Calculated properties

TlBa₂TaO₆ [No. 225] (compare: mixture) was studied in BEEF-vdW, where its formation energy in BEEF-vdW equals -2.445 eV per atom, its spread of the formation energy over BEEF-vdW's ensemble equals 0.265 eV per atom, its spread of the energy above the mixture of its competing phases equals 12 meV per atom and its share of the ensemble in which it lies below the mixture of its competing phases equals 75 %.